DFT results

DFT (LDA) gives monoclinic F₆NS₂Sb (C2/m, monoclinic) (pressurized to 4 GPa) a volume of 13.0 Å³ per atom.